1. BC₂N (Pmm2, #25), biaxially strained by -1.5% in the (100) plane: PBE length of lattice vector a 2.545 angstrom, unit-cell parameter b 2.528 angstrom, length of lattice vector c 3.590 angstrom, D_calc 3.512 g/cm3, mean nearest-neighbour distance 1.543 angstrom, shortest C nearest-neighbour distance 1.525 angstrom
2. BiSb₃Te₆ (R3m, #160), biaxially strained by -4.5% in the (0001) plane: PBE+D3(BJ) length of lattice vector a 4.109 angstrom, length of lattice vector c 62.47 angstrom, D_calc 7.306 g/cm3, mean nearest-neighbour distance 3.015 angstrom, shortest Bi nearest-neighbour distance 3.031 angstrom, longest center-to-vertex distance in the Bi coordination polyhedron 3.208 angstrom
3. Tb₂MnGe₂ (C2/m, #12): PBE length of lattice vector a 10.91 angstrom, unit-cell parameter b 4.262 angstrom, length of lattice vector c 10.23 angstrom, β angle of the conventional unit cell 118.0 °
4. CaFCl (P6₃/mmc, #194), uniaxial strain ε = -0.75% along [11̄00]: PBE length of lattice vector a 3.908 angstrom, length of lattice vector c 8.415 angstrom, D_calc 2.802 g/cm3, mean nearest-neighbour distance 2.526 angstrom, shortest F nearest-neighbour distance 2.260 angstrom, longest center-to-vertex distance in the F coordination polyhedron 2.266 angstrom
5. GeSi₂O₆ (C2, #5), uniaxial strain ε = +2.4% along [100]: PBE length of lattice vector a 9.022 angstrom, unit-cell parameter b 4.987 angstrom, length of lattice vector c 5.545 angstrom, D_calc 2.992 g/cm3, mean nearest-neighbour distance 1.645 angstrom, shortest Si nearest-neighbour distance 1.628 angstrom
6. Sr2Mg2CoF10 (C2/m): PBE+U length of lattice vector a 18.25 angstrom, unit-cell parameter b 5.925 angstrom, length of lattice vector c 7.640 angstrom, β angle of the conventional unit cell 110.2 °
7. ordered LiTa₀.₅Nb₀.₅O₃ (R3, #146), biaxially strained by +1.2% in the (0001) plane: PBE length of lattice vector a 5.249 angstrom, length of lattice vector c 13.85 angstrom, D_calc 5.783 g/cm3, mean nearest-neighbour distance 1.947 angstrom, shortest O nearest-neighbour distance 1.902 angstrom, longest center-to-vertex distance in the O coordination polyhedron 2.313 angstrom
8. ordered Ta₀.₅Nb₀.₅Te₂ (P6̄m2, #187): rev-vdW-DF2 length of lattice vector a 3.662 angstrom, length of lattice vector c 13.88 angstrom, D_calc 8.075 g/cm3, mean nearest-neighbour distance 2.805 angstrom, shortest Ta nearest-neighbour distance 2.804 angstrom, longest center-to-vertex distance in the Ta coordination polyhedron 2.804 angstrom